Calculated properties

According to RPBE//r2SCAN+rVV10, the reaction O-H* + Hf(MeCp)2Me(OMe) → O-Hf(MeCp)2Me* + MeOH (first ligand exchange) on α-cristobalite SiO2(101) terminated by 4.9 non-geminal single silanol groups per nm² (1.63 nm² surface cell) (remark: r2SCAN+rVV10 missed its lab check on barriers) has an activation barrier (from the adsorbed state) of 0.71 eV, a transition-state energy (relative to the separated reactants) of 1.01 eV, a reverse barrier (from the adsorbed products) of 0.94 eV and an overall barrier (largest rise from any state to a later one, desorption included) of 1.01 eV.
At the HSE06-D3(BJ)//r2SCAN+rVV10 level, the etch step (*Si)(*SiH)SiF2 + H2O(g) → (*Si)SiF2(OH) + *SiH2 (H2O breaking the Si-Si chain bond; once the site has reacted with 1 HF) on Si(110) with one H on each top Si atom (1.25 nm² surface cell) (remark: r2SCAN+rVV10 missed its lab check on barriers) shows an activation barrier (from the adsorbed state) of 1.38 eV, a transition-state energy (relative to the separated reactants) of 1.19 eV and a reverse barrier of 1.24 eV.